Simulation summary

| Compound | Symmetry | Case | Functional | Average outward displacement of the defect's nearest neighbors [angstrom] | Maximum host-atom displacement Δr$_{max}$ [angstrom] |
|---|---|---|---|---|---|
| Ag$_{12}$CuIn$_{3}$ | P4/mmm | Vac$_{\mathrm{In}}^{0}$ defect (site 1 of 2), 32-atom cell | r²SCAN | -0.054 | 0.087 |